* bare β-Si3N4(0001), Pt atom (bonded to 5 C, and to N of the surface) of intact adsorbed Pt(MeCp)Me3, coverage 0.67 per nm²: HSE06 ΔSCF on r²SCAN+rVV10 geometries (remark: not checked against measurements; the surface is metastable, as it has a lower form; partly dissociated, with a bond stretched by over 18%; at best metastable, as a reacted form is lower; less sure for a transition metal in a compound) core-level Pt 4f7/2 binding-energy shift (relative to Pt bonded to 8 C in gaseous Pt(MeCp)Me3) 0.68 eV
* clean Si(100)-p(2×2) with buckled dimers, Pt atom (bonded to 5 C, and to Si of the surface) of intact adsorbed Pt(MeCp)Me3, areal coverage of 0.85 per square nanometer: PBEsol ΔSCF on r²SCAN+rVV10 geometries (remark: not checked against measurements; partly dissociated, with a bond stretched by over 18%; at best metastable, as a reacted form is lower; less sure for a transition metal in a compound) core-level Pt 4f7/2 binding-energy shift (relative to Pt bonded to 8 C in gaseous Pt(MeCp)Me3) -1.04 eV